orthorhombic Ca₂PN₃ [Cmce], gap: HSE06, wavelength: 589, thickness: 500 by r2SCAN with independent particles and HSE06's gap -> polarization anisotropy of the absorption onset 0.57 eV, abs. coeff. (589 nm) 0.00 per μm, photovoltaic efficiency limit for an absorber thickness of 500 nm 0.0 %, IPA optical dielectric constant 4.53, Abbe coefficient 27.4
tetragonal BaLa₂ZnO₅ [I4/mcm], gap: HSE06, wavelength: 589, thickness: 500 by r2SCAN with independent particles and HSE06's gap -> polarization anisotropy of the absorption onset 0.16 eV, abs. coeff. (589 nm) 0.00 per μm, photovoltaic efficiency limit for an absorber thickness of 500 nm 0.0 %, IPA optical dielectric constant 4.14, Abbe coefficient 37.7
ScIn(BO3)2 [R-3], gap: HSE06, wavelength: 589, thickness: 500 by r2SCAN with independent particles and HSE06's gap -> polarization anisotropy of the absorption onset 0.01 eV, abs. coeff. (589 nm) 0.00 per μm, photovoltaic efficiency limit for an absorber thickness of 500 nm 0.0 %, IPA optical dielectric constant 3.31, Abbe coefficient 50.8
Mg3SeS2 [Cmc21], gap: HSE06, wavelength: 589, thickness: 500 by r2SCAN with independent particles and HSE06's gap -> polarization anisotropy of the absorption onset 0.13 eV, abs. coeff. (589 nm) 0.00 per μm, photovoltaic efficiency limit for an absorber thickness of 500 nm 0.0 %, IPA optical dielectric constant 4.04, Abbe coefficient 22.3
tetragonal Al₂MoO₆ [P4₂/mnm], gap: HSE06, wavelength: 589, thickness: 500 by r2SCAN with independent particles and HSE06's gap -> polarization anisotropy of the absorption onset 0.38 eV, abs. coeff. (589 nm) 0.00 per μm, photovoltaic efficiency limit for an absorber thickness of 500 nm 3.2 %, IPA optical dielectric constant 5.34
orthorhombic PrOS [Cmce], gap: HSE06, wavelength: 589, thickness: 500 by r2SCAN with independent particles and HSE06's gap -> polarization anisotropy of the absorption onset 1.11 eV, abs. coeff. (589 nm) 0.00 per μm, photovoltaic efficiency limit for an absorber thickness of 500 nm 2.2 %, IPA optical dielectric constant 5.20
monoclinic Tl₃LaO₆ [P2₁/m], gap: HSE06, wavelength: 589, thickness: 500 by r2SCAN with independent particles and HSE06's gap -> polarization anisotropy of the absorption onset 0.43 eV, abs. coeff. (589 nm) 4.56 per μm, photovoltaic efficiency limit for an absorber thickness of 500 nm 24.8 %, IPA optical dielectric constant 6.04
monoclinic HgZn₂Te₃ [Cc], gap: HSE06, wavelength: 589, thickness: 500 by r2SCAN+rVV10 with independent particles and HSE06's gap -> polarization anisotropy of the absorption onset 0.01 eV, abs. coeff. (589 nm) 5.29 per μm, photovoltaic efficiency limit for an absorber thickness of 500 nm 30.5 %, IPA optical dielectric constant 8.64
trigonal SrCu₂GeS₄ [P3₂21], gap: HSE06, wavelength: 589, thickness: 500 by r2SCAN with independent particles and HSE06's gap -> polarization anisotropy of the absorption onset 0.24 eV, abs. coeff. (589 nm) 0.00 per μm, photovoltaic efficiency limit for an absorber thickness of 500 nm 10.7 %, IPA optical dielectric constant 6.15
La3Al5O12 [Ia-3d], gap: HSE06, wavelength: 589, thickness: 500 by r2SCAN with independent particles and HSE06's gap -> polarization anisotropy of the absorption onset 0.00 eV, abs. coeff. (589 nm) 0.00 per μm, photovoltaic efficiency limit for an absorber thickness of 500 nm 0.0 %, IPA optical dielectric constant 3.38, Abbe coefficient 57.4
rhombohedral YCr(BO₃)₂ [R-3], gap: HSE06, wavelength: 589, thickness: 500 by r2SCAN+U with independent particles and HSE06's gap -> polarization anisotropy of the absorption onset 0.04 eV, abs. coeff. (589 nm) 0.00 per μm, photovoltaic efficiency limit for an absorber thickness of 500 nm 0.0 %, IPA optical dielectric constant 3.38, Abbe coefficient 47.4